First-principles data

Calculations on Cs₂TcI₅Cl (I4mm, tetragonal) with r²SCAN+rVV10 shifted to the HSE06 gap yield a calculated onset energy in excess of the band gap Eg of 0.15 eV, an optical absorption edge at 10 μm⁻¹ (direct transitions only) of 2.32 eV, an optical absorption coefficient for vertical transitions at a wavelength of 589 nm of 1.3 per μm and a limiting efficiency of a 0.5-micrometre-thick solar cell based on the direct absorption spectrum of 19.6 %.
Calculations on Pb₃Bi₂O₈ (C2/m, monoclinic) with r²SCAN shifted to the HSE06 gap yield a calculated onset energy in excess of the band gap Eg of 0.13 eV, an optical absorption edge at 10 μm⁻¹ (direct transitions only) of 2.93 eV, an optical absorption coefficient for vertical transitions at a wavelength of 589 nm of 0.00 per μm and a limiting efficiency of a 0.5-micrometre-thick solar cell based on the direct absorption spectrum of 12.2 %.
Calculations on Rb₃U₂O₅F₂ (Cmcm, orthorhombic) with r²SCAN+U shifted to the HSE06 gap yield a calculated onset energy in excess of the band gap Eg of 0.27 eV, an optical absorption edge at 10 μm⁻¹ (direct transitions only) of 2.86 eV, an optical absorption coefficient for vertical transitions at a wavelength of 589 nm of 0.00 per μm and a limiting efficiency of a 0.5-micrometre-thick solar cell based on the direct absorption spectrum of 6.9 %.
With r²SCAN+U+rVV10 shifted to the HSE06 gap, we obtain for CsCaTiBr₆ (C2, monoclinic) a calculated onset energy in excess of the band gap Eg of 0.16 eV, an optical absorption edge at 10 μm⁻¹ (direct transitions only) of 4.05 eV, an optical absorption coefficient for vertical transitions at a wavelength of 589 nm of 0.00 per μm and a limiting efficiency of a 0.5-micrometre-thick solar cell based on the direct absorption spectrum of 1.9 %.